Simulation summary

With DFT-PBEsol, we obtain for ScPt5 (P6/mmm, No. 191) a V/N of 17.2 Å3/atom. Calculations on the neutral point defect V_Ta (site 3 of 4) in TiTa4NbC6 (P3m1, No. 156) (48-atom supercell, referenced to the pure elements) with DFT (LDA) (remark: doubtful: it includes the strain energy of another functional's geometry) yield a formation enthalpy of 4.91 eV. With vdW-DF-C09, we obtain for the (100) surface of MoRuAl4 (Cmmm) (9.0 Å film) a density of electronic states g(E) within roughly 0.2 eV on either side of the Fermi level of 0.885 states/eV per atom. Calculations on the point defect Cl_O (next to 1 Mg and 2 Ni) in Mg2Ni3O8 (C2/m, No. 12) (1 out of 16) with DFT-r2SCAN yield a net spin magnetisation per cell of 1 μ_B and a largest atomic spin magnetic moment of 0.448 μ_B. Calculations on the (10-10) facet of ordered Ba0.5Sr0.5 (P-3m1, No. 164) (t_film = 11.0 Å) with DFT (LDA) (remark: doubtful: it includes the strain energy of another functional's geometry) yield a surface energy σ of 0.39 J m-2. Calculations on a neutral N interstitial in Sr10Si10O (C2/m) (42-atom cell) with DFT-HSE06 yield a density of electronic states g(E) within roughly 0.4 eV on either side of the Fermi level of 0.183 states/eV per atom. Calculations on the (10-10) facet of YGa3Al2 (P-3m1, No. 164) (t_film = 11.7 Å) with DFT (LDA) (remark: doubtful: it includes the strain energy of another functional's geometry) yield a surface energy σ of 1.19 J m-2. With DFT-HSE06, we obtain for the neutral point defect Ti_Sb (next to 2 Pt and 8 Ti) in Ti10PtSb5 (I422, No. 97) (32-atom supercell, referenced to the pure elements) (remark: doubtful: it includes the strain energy of another functional's geometry) a formation enthalpy of 1.07 eV. Calculations on MgYNi2Si2 (P-3m1, No. 164) with DFT (LDA) yield a density of electronic states g(E) within roughly 0.2 eV on either side of the Fermi level of 0.526 states/eV per atom. Calculations on NbRhPt3 (Cmcm, No. 63) with PET-OMat-S (machine-learned potential) yield a V/N of 15.6 Å3/atom. With DFT-r2SCAN, we obtain for V2Co3Ni (C2, No. 5) (remark: doubtful) an avg. distance from Ni to its 12 NNs of 2.519 Å and an avg. distance from Co to its 12 NNs of 2.523 Å. Calculations on the point defect As_Sb in TiPd2Sb (P4/mmm, No. 123) (1 out of 8) with DFT-PBEsol yield a density of electronic states g(E) within roughly 0.4 eV on either side of the Fermi level of 0.719 states/eV per atom. With MVS, we obtain for the point defect Pb_Ag in Ag2Cr2O7 (C2/m, No. 12) (1 out of 6) a computed largest eigenvalue gap in the neighborhood of the Fermi level of 0.976 eV and a computed energy of the lowest unoccupied state relative to the highest occupied state of 0.000 eV. With DFT-r2SCAN, we obtain for the neutral point defect V_Fe in CaFe2Ni3 (P6/mmm, No. 191) (periodic cell with 36 atoms) a density of electronic states g(E) within roughly 0.4 eV on either side of the Fermi level of 0.528 states/eV per atom, a spin polarization near E_F of -49.18 %, a net spin magnetisation per cell of 41.66 μ_B and a largest atomic spin magnetic moment of 3.050 μ_B. With DFT-r2SCAN, we obtain for the (1 1 0) facet of ordered Hf2.5Ti0.5Rh2 (P4/mmm, No. 123) (t_film = 9.2 Å) a surface energy σ of 1.68 J m-2. Calculations on a (100) slab of LaPtAuSi2 (~11 Å thick, indexed on the ordered crystal's axes) with HISS+SOC yield a density of electronic states g(E) within roughly 0.2 eV on either side of the Fermi level of 0.364 states/eV per atom. With BEEF-vdW, we obtain for the (11-20) facet of Hg2Zn3Se2Te3 (R3m, No. 160) (t_film = 4.3 Å) an ionization potential (IP) of 5.62 eV. Calculations on NbSe2 (P63/mmc, No. 194) with GFN1-xTB (tight binding) yield a density of electronic states g(E) within roughly 0.4 eV on either side of the Fermi level of 1.004 states/eV per atom. Calculations on AgAl2In3Se8 (P-4) with WC yield an enthalpy of mixing ΔH_mix from the P-42m end members AgIn5Se8 and AgAl5Se8 of -3.379 meV/atom. Calculations on InAl2As3 (Cmc21, No. 36) with DFT-r2SCAN yield a length of lattice vector a of 12.30 Å, a b-axis length of 7.103 Å and a c-axis length of 6.742 Å. With DFT-HSE06, we obtain for PtGaSi (F-43m, No. 216) a density of electronic states g(E) within roughly 0.4 eV on either side of the Fermi level of 0.286 states/eV per atom. Calculations on the (1 1 0) facet of Sr3YZn4 (P4/mmm, No. 123) (t_film = 10.6 Å) with PET-MAD-S 1.6 (machine-learned potential) yield a surface energy σ of 0.67 J m-2. Calculations on the neutral point defect V_Cl (site 1 of 2) in K2TlSbCl6 (R3, No. 146) (periodic cell with 30 atoms) with DFT-PBEsol yield a net spin magnetisation per cell of 1 μ_B and a largest atomic spin magnetic moment of 0.367 μ_B. With DFT-PBEsol, we obtain for the point defect Zr_Ti in cubic TiF3 (1 out of 8) a density of electronic states g(E) within roughly 0.4 eV on either side of the Fermi level of 0.537 states/eV per atom, a spin polarization near E_F of 90.73 %, a net spin magnetisation per cell of 8 μ_B and a largest atomic spin magnetic moment of 0.878 μ_B. With r2SCAN+D3(BJ), we obtain for AlSCl (C2/m) a length of lattice vector a of 13.62 Å, a b-axis length of 3.644 Å and a c-axis length of 6.445 Å. Calculations on K at the Rb position in CaRbH<sub>2</sub>F (No. 123) (site fraction 1/6) with DFT-HSE06 yield a computed largest eigenvalue gap in the neighborhood of the Fermi level of 4.260 eV and a computed energy of the lowest unoccupied state relative to the highest occupied state of 4.260 eV. With HSE12s, we obtain for the (1 0 0) facet of Ba2MgAs2 (Cmc21, No. 36) (t_film = 6.8 Å) a computed E_g (direct) of 0.550 eV. With GAM, we obtain for the point defect Pb_In in In2Ga4As3Sb3 (P31m, No. 157) (1 out of 6) (remark: doubtful) a net spin magnetisation per cell of 0.470 μ_B and a largest atomic spin magnetic moment of 0.046 μ_B. Calculations on the point defect Co_Ca in cubic CaF2 (1 out of 8) with PBEsol0 yield a computed energy of the lowest unoccupied state relative to the highest occupied state of 6.747 eV, a net spin magnetisation per cell of 3 μ_B and a largest atomic spin magnetic moment of 2.745 μ_B. With optPBE-vdW, we obtain for AuCrTe2 (R-3m) a density of electronic states g(E) within roughly 0.2 eV on either side of the Fermi level of 0.199 states/eV per atom, an average band velocity magnitude at E_F of 3.127 10⁵ m/s, a spin polarization near E_F of 17.74 % and a largest atomic spin magnetic moment of 2.915 μ_B. With SG4, we obtain for the (0 0 1) facet of NbNiAs (Pnma, No. 62) (t_film = 7.2 Å) (remark: doubtful: it includes the strain energy of another functional's geometry) a surface energy σ of 2.15 J m-2. With DFT-r2SCAN, we obtain for the neutral point defect V_As in CsRb2Ag3As2 (R-3m, No. 166) (32-atom supercell, referenced to the pure elements) (remark: doubtful) a formation enthalpy of 2.96 eV.